Calculated properties

Crystal, Symmetry, Theory, Result
Na2BiAtO6, P21/c, r2SCAN shifted to the HSE06 gap, zero-frequency electronic refractive index 2.62; ε_∞ 6.89; n(589 nm) 3.69; long-wavelength refractive-index anisotropy 0.025; birefringence value (Δn) at λ = 589 nm 0.441; direct optical absorption onset E_onset at 1 μm⁻¹ 1.74 eV
C14H14F2N2NiO10S2, P-1, r2SCAN+rVV10 shifted to the HSE06 gap, "direct optical absorption onset E_onset at 1 μm⁻¹ 4.40 eV; calculated absorption threshold measured from the band-gap energy 0.10 eV; direct optical absorption onset E_onset at 10 μm⁻¹ 5.36 eV; α_dir(589 nm) 0.00 per μm; ideal solar cell efficiency η (thickness L = 0.5 μm, direct absorption) 0.0 %"
Pd6Sb2Se, P-62m, r2SCAN meta-GGA, V/N 17.0 Å³/atom
FrLiMgS2, I-4m2, r2SCAN+rVV10, V/N 25.0 Å³/atom